DFT (r2SCAN) gives Ti substituting for Ge in ilmenite-type MgGeO3 [R-3] (1 in 8) an energy of substitution of -4.20 eV.
DFT (PBEsol) predicts that Si_Sb in Hf2Sb [No. 139] (1 out of 16) has an energy of substitution of 0.13 eV.
PET-OMat-S (machine-learned potential) gives K at the Rb position in Rb<sub>2</sub>LiInF<sub>6</sub> [No. 225] (1 out of 8) an energy of substitution of -0.05 eV.
SOGGA predicts that Ba_K (8-fold site) in K2As3 [No. 69] (1 out of 12) has an energy of substitution of -0.85 eV.